First-principles data

With r²SCAN, we obtain for trirutile ZnTa2O6 a Frohlich parameter (hole) of 3.1 and an electron Fröhlich coupling constant of 3.5. With r²SCAN, we obtain for cubic GaCr4Se8 (space group F-43m) (300 K) a 50% thermal conductivity accumulation frequency at 100 nm grain size of 53 cm-1 and a 90% thermal conductivity accumulation frequency at 100 nm grain size of 114 cm-1. Calculations on n-type conduction in orthorhombic KCa4(BO3)3 (space group Ama2) with r2SCAN+SOC yield a 300 K Seebeck coefficient when doped to 1e+18 carriers per cubic centimeter of -418 uV/K, a 300 K Seebeck coefficient when doped to 1e+19 carriers per cubic centimeter of -227 uV/K, a 300 K Seebeck coefficient when doped to 1e+20 carriers per cubic centimeter of -77 uV/K and a 300 K Seebeck coefficient when doped to 1e+21 carriers per cubic centimeter of -43 uV/K. Calculations on hole transport in triclinic BiZrO4 (space group P-1) with r2SCAN+SOC (remark: The undoped crystal's own electrons and holes change the coefficient by 10 μV/K or more up to 10¹⁸ per cm³ at 900 K, and the second set's often at heavier doping and lower temperature too. Those values hang on the gap, and on giving electrons and holes the same relaxation time. r2SCAN usually makes a gap too narrow. HSE06 gives these bands a gap of 2.26 eV) yield a 300 K Seebeck coefficient when doped to 1e+18 carriers per cubic centimeter of 707 uV/K, a 300 K Seebeck coefficient when doped to 1e+19 carriers per cubic centimeter of 509 uV/K, a 300 K Seebeck coefficient when doped to 1e+20 carriers per cubic centimeter of 314 uV/K and a 300 K Seebeck coefficient when doped to 1e+21 carriers per cubic centimeter of 128 uV/K. With r²SCAN, we obtain for TiP-type ZrAs a mean phonon frequency ⟨ω⟩ for Zr atoms of 159 cm-1 and a mean phonon frequency ⟨ω⟩ for As atoms of 191 cm-1. Calculations on CsAs4O6I (space group P6/mmm) (at 300 K) with r2SCAN+rVV10 yield a 50% thermal conductivity accumulation frequency at 100 nm grain size of 113 cm-1 and a 90% thermal conductivity accumulation frequency at 100 nm grain size of 219 cm-1. Calculations on trigonal Mo2SeS3 (space group P3m1) with r2SCAN+rVV10 and r2SCAN (remark: signs depend on the cell's orientation) yield a piezoelectric stress constant (e15) of -0.03 C m⁻², a piezoelectric stress constant (e22) of 0.00 C m⁻², a piezoelectric stress constant (e31) of -0.01 C m⁻² and a piezoelectric stress constant (e33) of -0.13 C m⁻². With r2SCAN and r2SCAN+rVV10, we obtain for wurtzite InP (space group P63mc) (remark: signs depend on the cell's orientation) a r33 of -2.75 pm/V, a r13 of 1.08 pm/V and a r51 of 1.07 pm/V.